Computed values

According to PET-MAD-S 1.6 (machine-learned potential), In6AsP2Sb3 [C2/m] has a bulk modulus of 59 GPa. According to MACE-MPA-0 (machine-learned potential), HfZr3C2As2 [P3m1] has a bulk modulus of 140 GPa. According to DFT (r2SCAN), Zr2SnGeO8 [Cmmm] has a bulk modulus of 218 GPa. According to DFT-PBEsol, Ca2Pd3Ag [R-3m] has a bulk modulus of 99 GPa. According to PET-OMAD-S (machine-learned potential), LuZrGe4 [Pm] has a bulk modulus of 94 GPa. According to PET-OMat-S (machine-learned potential), Ti4WC4 [I4/m] has a bulk modulus of 226 GPa. At the DFT-PBEsol level, Rb2AgAuTe2 [P-6m2] shows a bulk modulus of 29 GPa. According to DFT-PBEsol, WNi3 [I4/mmm] has a bulk modulus of 277 GPa. According to rVV10, Pt2TeSSe2 [C2/m] has a bulk modulus of 47 GPa. According to PET-OMat-S (machine-learned potential), YNi2GeAs [I4mm] has a bulk modulus of 114 GPa. According to DFT-PBEsol, ScAu2Si2 [I4/mmm] has a bulk modulus of 132 GPa. According to WC, RbAu3Te2 [P-3m1] (remark: doubtful: it relaxed to a cell whose proportions differ from the given one's by over 8%) has a bulk modulus of 20 GPa.